First-principles data

monoclinic Cd₃Se₂S (space group Cc) by HSE -> calculated least direct gap 1.69 eV
Mg2HgCdS4 (space group I-42m) by HSE -> calculated least direct gap 2.58 eV
rhombohedral AlTe (space group R3̄m) by HSE06+D3 -> calculated least direct gap 2.35 eV, density 4.35 g/cm³, energy above competing phases 19 meV/atom
tetragonal HgZnSi₂As₄ (space group I4̄) by HSE -> calculated least direct gap 1.51 eV